[r2SCAN] tetragonal Ta3Si2 (space group P4/mbm, tetragonal): ρλ along the worst axis = 22.6 ×10⁻¹⁶ Ω m²
[r2SCAN] rhombohedral Zr4IrCu3 (space group R-3m, rhombohedral), Ir-193 Moessbauer spectrometry: Ir isomer shift relative to Ir metal = 2.49 mm/s
[r2SCAN+rVV10] monoclinic NpSe2S (space group P21/m, monoclinic): density of states effective mass of holes = 0.64 m_e, Nv at room temperature = 1.3e+19 cm^-3, spacing between the uppermost valence band and the next one of like spin = 0.52 eV
[HSE06] half-Heusler VRuSb (space group F-43m, cubic): calculated minimum direct energy gap = 1.75 eV, calculated Eg^SOC = 1.05 eV, calculated smallest direct gap including spin–orbit coupling (SOC) = 1.62 eV
[r2SCAN] orthorhombic Nd2Zn3Ge6 (space group Cmcm, orthorhombic): ε2 at 0.5 eV excluding the intraband (Drude) term = 43, ε2 at 0.75 eV excluding the intraband (Drude) term = 23, ε2 at 1 eV excluding the intraband (Drude) term = 24, ε2 at 1.25 eV excluding the intraband (Drude) term = 27, ε2 at 1.5 eV excluding the intraband (Drude) term = 29, ε2 at 2 eV excluding the intraband (Drude) term = 25
[r2SCAN] orthorhombic Mo2IrB2 (space group Pnnm, orthorhombic): average Mo Bader charge = 0.94 e, average Ir Bader charge = -0.83 e, average B Bader charge = -0.52 e
[r2SCAN] TbCu4Au (space group F-43m): compression modulus = 133 GPa
[r2SCAN] La2Ir4InSb3 (space group P-4m2): La 5d partial density of states at the Fermi level per eV per La atom = 0.74, La 4f partial density of states at the Fermi level per eV per La atom = 0.10, Ir 5d partial density of states at the Fermi level per eV per Ir atom = 0.61, In 5s partial density of states at the Fermi level per eV per In atom = 0.058, In 5p partial density of states at the Fermi level per eV per In atom = 0.48, Sb 5s partial density of states at the Fermi level per eV per Sb atom = 0.030